| compound | symmetry | method | remark | result |
|---|---|---|---|---|
| rock-salt SnSe | - | r2SCAN+rVV10 | may be too low, without LO-TO splitting | ω_max 171 1/cm |
| SnSe2 (tin selenide) | Ibam, No. 72 | r2SCAN+rVV10 | - | ω_max 277 1/cm |
| BaSc2F8 (barium scandium fluoride) | C2/m, No. 12 | DFT (r2SCAN) | - | ω_max 546 1/cm; maximum ωLO(Γ) 546 1/cm; average phonon wavenumber 276 1/cm; equivalent Debye temperature for the first phonon frequency moment 530 K; widest gap in the phonon density of states 0 1/cm; phonon zero-point energy EZP 51.4 meV atom⁻¹ |
| HfRh3B (hafnium rhodium boride) | Pm-3m, No. 221 | DFT (r2SCAN) | may be too low, without LO-TO splitting | ω_max 703 1/cm |